| Compound | Case | Theory | Remark | Result |
|---|---|---|---|---|
| anatase TiO2 supercell of 16 formula units with 1 Ti replaced by Be and 2 H added interstitially | minimum-energy configuration among those examined, no residual stress, sp. gr. P1, anatase parent-cell axes (a ≤ b), monodomain at constant strain and 0 K | PBEsol | the same calculation in r2SCAN+rVV10 missed its lab check | orientationally averaged static dielectric constant 48.0; total (electronic + ionic) dielectric constant along a 53.6; static dielectric tensor component εbb 63.2; static relative permittivity along the c axis 27.2 |
| P42/nmc-phase Hf0.5Zr0.5O2 whose cation sites are 12.5% Al and whose O sites are 3.12% vacant, the vacancies compensating the dopant | Hf14Zr14Al4O62 SQS supercell, one configuration, matched to the polar phase's (111) plane at 0% biaxial strain, own lowest-energy orientation | r2SCAN+rVV10 | this method missed its lab check; the tetragonal cell is distorted, and is tetragonal only on average | average clamped static dielectric constant 25.3; static relative permittivity perpendicular to the film plane, strain held fixed, 4-fold axis inclined about 55° to the normal 22.4; smallest principal component of the clamped static dielectric tensor 20.5; intermediate principal value of the clamped static dielectric tensor 26.0; largest principal static dielectric constant at fixed strain 29.4 |
| Ca-doped polar orthorhombic Hf0.5Zr0.5O2 (Pca2₁) with Ca on 3.12% of cation sites and charge-compensating vacancies on 1.56% of O sites | (001) film, εxx = εyy = 0%, single SQS cell (Zr16Hf15CaO63) | PBEsol | not checked against measurements | average clamped static dielectric constant 24.3; ε⊥ (static, normal to the film plane, fixed strain) 25.6; tr(ε∞)/3 5.26; long-axis (a) static dielectric constant, strain-clamped 21.2; constant-strain static dielectric constant, b-axis component 26.1; static relative permittivity εr along the polar c-axis at constant strain 25.6 |
| polar orthorhombic (Pca21) HfO2 with Al on 12.5% of the cation sites, Si on 6.25% of the cation sites and compensating vacancies on 3.12% of the O sites | stress-free, one quasi-random Hf26Al4Si2O62 cell | HSE06 | the polar phase is strongly distorted | average clamped static dielectric constant 23.7; long-axis (a) static dielectric constant, strain-clamped 18.5; constant-strain static dielectric constant, b-axis component 24.5; static relative permittivity εr along the polar c-axis at constant strain 28.1 |